First-principles data

A Si atom (bonded to 2 O at 1.57 to 1.60 Å, 1 H at 1.64 Å and 1 N at 1.66 Å; 3.0 Å from the defect's centre; 1.4 Å into the amorphous SiO2 from the interface at the Si face (0001) of 4H-SiC) at an O vacancy (charge +1; spin moment 1 μB; 2.0 Å into the amorphous SiO2 from the interface at the Si face (0001) of 4H-SiC) in a stack of nitrided SiO2 on the 4H-SiC{0001} faces was studied in r2SCAN ΔSCF on HSE06 geometries (remark: atoms' shifts narrowly missed their lab check; one small model of the interface; the mean of any spin-split line; atoms move off their sites; the carrier is trapped on other atoms nearby; the frozen core made Si's shifts 12% too large in test molecules; includes this model's interface dipole), where its E_B(Si 2p) − ⟨E_B⟩(Si 2p inside defect-free 4H-SiC) equals 2.52 eV.
An O atom (bonded to 3 Ga; 2.72 Å from the defect) at interstitial H (charge -1; as H on metal; nearest metals Ga at 1.5 Å, Ga at 2.2 Å, Ga at 2.6 Å, Ga at 3.2 Å and Ga at 3.3 Å) in amorphous In-Ga oxide (In:Ga = 1:5) was studied in r²SCAN (remark: not checked against measurements; a learned potential made the glass; usually not the lowest form at this charge; without the cell's charged background, about 0.2 eV higher per unit of positive charge; with the core hole its sign may differ), where its initial-state O 1s binding energy relative to the average for oxygen in the defect-free film equals -0.13 eV and its initial-state chemical shift of the O 1s XPS binding energy from the same atom's defect-free value equals -0.19 eV.
Within r²SCAN, regular Si-O bond near the a-HfO2/a-SiO2 interface (1.3 Å into the amorphous SiO2 from interface 1, total charge 0, reaction: among the atoms of Si-O + NH3, a step that breaks Hf-O, Hf-O, Si-O, Si-N and N-H and forms Si-N and O-H) (remark: one path at one site in one model; a more direct path may be much lower; may include a change elsewhere in the stack; not checked against measurements) is found to have a transition-state energy, E_TS, with the bare neutral site and NH3 in the gas phase as the energy zero of 1.67 eV.
Within DD-PBE0, H at an interstitial site in amorphous In-Si oxide (In:Si = 14:1 at. ratio) (average over sites, Fermi energy at the conduction band bottom, with respect to ½H2) (remark: a learned potential made the glass; not checked against measurements) is found to have a ΔE_f (charge +1) of -0.96 eV and a DFE in charge state -1 (hydride only in charge state -1) of 1.27 eV.
Within r2SCAN ΔSCF on r2SCAN+rVV10 geometries, a surface Ti atom (bonded to 5 N, and to Cl of the adsorbate; 0.1 Å below the adsorbate-free surface's top heavy atom; one of 2 alike) beside reacted SiMe2Cl2 (split into C2H6ClSi (on Ti) and Cl (on Ti)) on bare, unpassivated (100) TiN (coverage 0.86 × 10¹⁴ cm⁻²) (remark: its lab check passed, but had no case like this; its calibration, in a metal, may not carry over; other products may be lower) is found to have a binding energy of the Ti 2p3/2 photoemission line (zero at the Fermi level, calibrated using one measured line) of 454.96 eV.
Within r2SCAN+rVV10, wurtzite AlN co-doped with Ga (8.33% of cation sites) and Gd (8.33% of cation sites) (zero external stress, single Al40Ga4Gd4N48 SQS cell, concerted ferroelectric switching via layered hexagonal geometry) (remark: not checked against measurements) is found to have a polarisation switching barrier of 264.4 meV per formula unit and an end-point energy difference of the switching path (final minus initial) at fixed dopant arrangement of 3.2 meV per formula unit.
A metal with a share of the trapped electrons at interstitial H (charge -1; with two electrons trapped on metals) in In-Ga-O in the amorphous phase (In:Ga at. ratio 1:2) was studied in HSE06 ΔSCF on r2SCAN geometries (remark: not checked against measurements; a learned potential made the glass; without the cell's charged background, about 0.2 eV higher per unit of positive charge; some sites aren't minima in HSE06; most sites include a lasting rearrangement of the glass; most sites are probably less stable than at charge +1), where its site-averaged Ga 2p CLS (19 Ga sites, site BE minus mean Ga BE in the defect-free film) equals -0.48 eV, its Ga 2p CLS (min. of 19 Ga sites, site BE minus average Ga BE in the defect-free film) equals -0.88 eV and its highest gallium 2p binding-energy shift among the 19 sites occupied by gallium, with that element's mean in the defect-free film taken as zero equals 0.01 eV.
The reaction H(g) + H* → H2(g) (abstraction by a radical) at a surface C atom on H-covered C(110) diamond (1.07 nm² simulation cell) was studied in rev-vdW-DF2//r2SCAN+rVV10 (remark: not checked against measurements), where its adsorption energy before reaction (negative if bound) equals -0.15 eV, its reaction energy from separated reactants to separated products equals -0.52 eV, its energy of reaction from isolated reactants to adsorbed products, before any product desorbs equals -0.61 eV and its E_des of the gaseous product equals 0.09 eV.
Within RPBE//rev-vdW-DF2, the reaction Ru(acac)2(CO)2* + O* → Ru(CH3C(O)CHC(CH2)O)(acac)(CO)2* + OH* on Ru(10-15) precovered with 5.9 O per nm² (1.69 nm² cell, acac: acetylacetonate) (remark: the layer rearranges into a higher form than its reference, and a lower one may exist; the search may have missed a lower arrangement of the layer; the clean surface's cell may differ in width) is found to have a TS energy shift, covered minus clean surface, gas-referenced of 2.13 eV.
Within GGA-PBEsol, Nd/F co-substituted anatase TiO2 with 1 Nd on the Ti sublattice and 1 F on the O sublattice per 16 f.u. (most stable arrangement identified, P1 cell fully relaxed at 0 GPa, ideal anatase axis convention with a ≤ b) (remark: the same calculation in r2SCAN+rVV10 missed its lab check; the cell is polar, so this may be a frozen ferroelectric's response) is found to have a soft phonon frequency for polarization along a of 246 cm⁻¹, a soft phonon frequency for polarization along b of 233 cm⁻¹, a soft phonon frequency for polarization along c of 266 cm⁻¹, a soft-mode dielectric strength normalised to the sum over all polar phonons (E ∥ a) of 0.53, a soft-mode fraction of the ionic dielectric tensor component ε_ion,bb of 0.32 and a c-axis soft-mode contribution normalized to the c-axis ionic dielectric constant of 0.15.
The P_{Te} defect in ZnTe (defects of charge -1 at 1 × 10²⁰ cm⁻³, no scattering by free electrons or holes) was studied in r2SCAN + T-matrix and Boltzmann transport (remark: this method missed its lab check on dopants that give free carriers; the defect's scattering is probably a little low), where its LTC at 300 K with a 20 nm boundary MFP equals 2.61 W/m·K, its LTC at 300 K with a 100 nm boundary MFP equals 5.27 W/m·K and its LTC at 300 K with a 1000 nm boundary MFP equals 10.2 W/m·K.
Within r2SCAN on r2SCAN+rVV10 geometries, the reaction Ta-O + HCl → Ta-Cl + H-O of one molecule with one Ta-O bond in non-crystalline Ta2O5 (lowest value found among bonds of this type) (remark: barely checked against measurements; a learned potential made the glass; probably about 0.2 eV too low, to judge by coupled cluster on molecules; the search is unsure in glasses with a metal; the molecule may have easier ways to react; the attacked bond doesn't fully break; a higher saddle may lie on the way) is found to have a transition-state energy relative to the gas-phase molecule and pristine glass of 0.66 eV.
Within r2SCAN+rVV10, one Ne atom in non-crystalline GeS2 (lowest-energy solute site in one amorphous cell, centred 3.22 Å from the nearest atom of the solute-free host, minimum solute–host separation r(Ne–S) = 3.23 Å) (remark: not checked against measurements; a learned potential made the glass; a lower site may be missing) is found to have a solution energy E_sol (gas-phase reference, negative = bound) of -0.13 eV and a zero-point correction to the dissolution energy of 0.01 eV.
Within r2SCAN on r2SCAN+rVV10 geometries, a surface Ge atom (bonded to 2 Ge, and to 2 O of the adsorbate; 1.6 Å below the adsorbate-free surface's top heavy atom) beside reacted RuO4 (turned into HO4Ru (with H from the slab, on Ge)) on Ge(100)(2×1) with 0.5 ML OH and 0.5 ML H paired on each dimer, with OH confined to one side of the row (coverage 0.78 × 10¹⁴ cm⁻²) (remark: other products may be lower) is found to have a Q_Bader of Ge (ground state) of 1.12 e and a Bader charge on Ge in the core-hole state, including the charge of the hole of 1.04 e.
the reaction SiH3N(CH3)2* → SiH2N(CH3)2* + H* on Si-terminated PtSi(011) (axes b < a < c) precovered with 3.8 N(CH3)2 per nm² (periodic surface cell of 1.58 square nanometres) was studied in harmonic transition-state theory on rev-vdW-DF2 (remark: this method missed its lab check on clean surfaces' barriers; may be too fast, as any rise to the separated fragments isn't counted), where its 200 °C forward rate constant, log10(k/s⁻¹) equals 10.2, its 300 °C forward rate constant, log10(k/s⁻¹) equals 10.6 and its 400 °C forward rate constant, log10(k/s⁻¹) equals 10.9.
The removal of one surface atom as ZrI4(g) on ZrN(100) slab, initially bare, with I surface coverage of 9.5 atoms per square nanometre (in-plane supercell area: 0.84 nm2) was studied in RPBE//r2SCAN+rVV10 (remark: not checked against measurements; an upper bound), where its removal energy of the most easily removed site found, with surface species providing any ligands equals -4.23 eV.